AuPt5P [P4/mmm] / r²SCAN / elastic constant C33 314.9 GPa / elastic constant C44 40.38 GPa / polycrystalline Poisson's ratio ν (Hill average) 0.392 / polycrystalline longitudinal sound velocity 4.081 km s⁻¹ / isotropic aggregate V_S 1.723 km s⁻¹ / Θ_D (elastic) 231.9 K
Mn8Ge [I4/mmm] / GGA-PBEsol / elastic constant C33 360.5 GPa / elastic constant C44 182.1 GPa / polycrystalline Poisson's ratio ν (Hill average) 0.322 / polycrystalline longitudinal sound velocity 6.896 km s⁻¹ / isotropic aggregate V_S 3.533 km s⁻¹ / Θ_D (elastic) 534.3 K
Al4GaSb2As3 [I-4m2] / HSE / elastic constant C33 100.9 GPa / elastic constant C44 49.70 GPa / polycrystalline Poisson's ratio ν (Hill average) 0.249 / theoretical Vickers hardness (H_v, empirical model) 5.990 GPa / polycrystalline longitudinal sound velocity 5.287 km s⁻¹ / isotropic aggregate V_S 3.055 km s⁻¹
CaB2GeO6 [R-3] / GGA-PBEsol / elastic constant C33 157.3 GPa / elastic constant C44 52.35 GPa / polycrystalline Poisson's ratio ν (Hill average) 0.279 / polycrystalline longitudinal sound velocity 7.800 km s⁻¹ / isotropic aggregate V_S 4.318 km s⁻¹ / Θ_D (elastic) 664.4 K
Hg3Zn3S2Se4 [P3m1] / r²SCAN / elastic constant C33 113.8 GPa / elastic constant C44 15.40 GPa / polycrystalline Poisson's ratio ν (Hill average) 0.352 / polycrystalline longitudinal sound velocity 3.594 km s⁻¹ / isotropic aggregate V_S 1.719 km s⁻¹ / Θ_D (elastic) 196.9 K
GaCuNi2 [P4/mmm], on the lattice of Ni2CuSn / GGA-PBEsol / elastic constant C33 128.2 GPa / elastic constant C44 67.56 GPa / maximum spin magnetic moment on a single atom 0.000 Bohr magnetons / polycrystalline Poisson's ratio ν (Hill average) 0.271 / polycrystalline longitudinal sound velocity 4.454 km s⁻¹ / isotropic aggregate V_S 2.495 km s⁻¹
AlMo4GeC2 [P-6m2], on the lattice of Nb4AlGeC2 / GGA-PBEsol / elastic constant C33 247.0 GPa / elastic constant C44 80.11 GPa / polycrystalline Poisson's ratio ν (Hill average) 0.265 / polycrystalline longitudinal sound velocity 5.779 km s⁻¹ / isotropic aggregate V_S 3.270 km s⁻¹ / Θ_D (elastic) 447.2 K
GdCaPTe [R3m] / r²SCAN / elastic constant C33 98.71 GPa / elastic constant C44 43.95 GPa / maximum spin magnetic moment on a single atom 7.037 Bohr magnetons / polycrystalline Poisson's ratio ν (Hill average) 0.223 / polycrystalline longitudinal sound velocity 4.557 km s⁻¹ / isotropic aggregate V_S 2.721 km s⁻¹
Sc2OsPd [P4/mmm], on the lattice of Sc2OsNi / r²SCAN / elastic constant C33 289.4 GPa / elastic constant C44 72.10 GPa / polycrystalline Poisson's ratio ν (Hill average) 0.315 / polycrystalline longitudinal sound velocity 5.410 km s⁻¹ / isotropic aggregate V_S 2.809 km s⁻¹ / Θ_D (elastic) 371.0 K
NaFeP [P4/nmm] / vdW-DF-cx / elastic constant C33 60.42 GPa / elastic constant C44 34.06 GPa / polycrystalline Poisson's ratio ν (Hill average) 0.208 / polycrystalline longitudinal sound velocity 5.452 km s⁻¹ / isotropic aggregate V_S 3.308 km s⁻¹ / Θ_D (elastic) 432.4 K
Cd2Mg2S3Te [R3m] / GGA-PBEsol / elastic constant C33 85.03 GPa / elastic constant C44 12.06 GPa / polycrystalline Poisson's ratio ν (Hill average) 0.363 / polycrystalline longitudinal sound velocity 4.294 km s⁻¹ / isotropic aggregate V_S 1.989 km s⁻¹ / Θ_D (elastic) 224.8 K
In9AgNi5 [P31m] / GGA-PBEsol / elastic constant C33 208.9 GPa / elastic constant C44 52.77 GPa / polycrystalline Poisson's ratio ν (Hill average) 0.296 / polycrystalline longitudinal sound velocity 4.395 km s⁻¹ / isotropic aggregate V_S 2.368 km s⁻¹ / Θ_D (elastic) 300.4 K
tetragonal GeS2 [I-42d] / r²SCAN / elastic constant C33 45.91 GPa / elastic constant C44 28.33 GPa / polycrystalline Poisson's ratio ν (Hill average) 0.223 / polycrystalline longitudinal sound velocity 3.821 km s⁻¹ / isotropic aggregate V_S 2.282 km s⁻¹ / Θ_D (elastic) 260.0 K [experiment: GeS2 (amorphous): Debye temperature = 170 K (low-temperature limit)]
V5C4N [R-3m] / GGA-PBEsol / elastic constant C33 580.7 GPa / elastic constant C44 239.8 GPa / polycrystalline Poisson's ratio ν (Hill average) 0.229 / polycrystalline longitudinal sound velocity 10.13 km s⁻¹ / isotropic aggregate V_S 6.005 km s⁻¹ / Θ_D (elastic) 963.7 K
SrCd2Sb2 [P-3m1], on the lattice of SrCd2As2 / r²SCAN / elastic constant C33 113.6 GPa / elastic constant C44 15.01 GPa / polycrystalline Poisson's ratio ν (Hill average) 0.379 / polycrystalline longitudinal sound velocity 4.031 km s⁻¹ / isotropic aggregate V_S 1.778 km s⁻¹ / Θ_D (elastic) 201.9 K
AgRhMg5 [P4/mmm] / GGA-PBEsol / elastic constant C33 73.77 GPa / elastic constant C44 32.09 GPa / polycrystalline Poisson's ratio ν (Hill average) 0.314 / polycrystalline longitudinal sound velocity 4.806 km s⁻¹ / isotropic aggregate V_S 2.503 km s⁻¹ / Θ_D (elastic) 310.2 K
Mg2HgBN3 [I4/mmm] / r²SCAN / elastic constant C33 162.7 GPa / elastic constant C44 36.13 GPa / polycrystalline Poisson's ratio ν (Hill average) 0.412
NiPdRb2H6 [P-3m1] / HSE / elastic constant C33 136.0 GPa / elastic constant C44 4.20 GPa / polycrystalline Poisson's ratio ν (Hill average) 0.302 / polycrystalline longitudinal sound velocity 3.323 km s⁻¹ / isotropic aggregate V_S 1.771 km s⁻¹ / Θ_D (elastic) 237.1 K
MgPd5Ga2 [I4/mmm], on the lattice of MgPd5Cd2 / r²SCAN / elastic constant C33 108.6 GPa / elastic constant C44 51.97 GPa / polycrystalline Poisson's ratio ν (Hill average) 0.345 / polycrystalline longitudinal sound velocity 3.864 km s⁻¹ / isotropic aggregate V_S 1.879 km s⁻¹ / Θ_D (elastic) 249.0 K
La2S2Te [P-3m1] / r²SCAN / elastic constant C33 78.41 GPa / elastic constant C44 33.87 GPa / polycrystalline Poisson's ratio ν (Hill average) 0.312 / polycrystalline longitudinal sound velocity 4.191 km s⁻¹ / isotropic aggregate V_S 2.189 km s⁻¹ / Θ_D (elastic) 233.4 K
YBaSe2H [P4/mmm] / HSE / elastic constant C33 90.68 GPa / elastic constant C44 18.90 GPa / polycrystalline Poisson's ratio ν (Hill average) 0.248 / polycrystalline longitudinal sound velocity 4.337 km s⁻¹ / isotropic aggregate V_S 2.510 km s⁻¹ / Θ_D (elastic) 278.7 K
Ir8Si [I4/mmm] / r²SCAN / elastic constant C33 500.5 GPa / elastic constant C44 176.9 GPa / polycrystalline Poisson's ratio ν (Hill average) 0.346 / polycrystalline longitudinal sound velocity 4.948 km s⁻¹ / isotropic aggregate V_S 2.398 km s⁻¹ / Θ_D (elastic) 332.6 K
WHfN [P4/nmm] / GGA-PBEsol / elastic constant C33 537.4 GPa / elastic constant C44 138.3 GPa / polycrystalline Poisson's ratio ν (Hill average) 0.263 / polycrystalline longitudinal sound velocity 5.616 km s⁻¹ / isotropic aggregate V_S 3.187 km s⁻¹ / Θ_D (elastic) 448.4 K
Mg2GeO4 [P-3m1] / GGA-PBEsol / elastic constant C33 325.9 GPa / elastic constant C44 63.76 GPa / polycrystalline Poisson's ratio ν (Hill average) 0.266 / polycrystalline longitudinal sound velocity 7.081 km s⁻¹ / isotropic aggregate V_S 3.997 km s⁻¹ / Θ_D (elastic) 595.0 K [experiment: Mg2GeO4 (olivine structure, Pnma): longitudinal speed of sound = 7.4 km/s (polycrystal, bulk density 4.028 g/cm3), transverse speed of sound = 4.22 km/s (polycrystal, bulk density 3.97 g/cm3)]